Computed values

Formula	Space group	Functional	WGP extinction ratio at 365 nm [dB]	Pass-axis transmittance of the wire grid at 365 nm [%]
Ti3TaFe2NiIrAs4	Pmm2	Meep, on r²SCAN with the gap of HSE06	53.2	58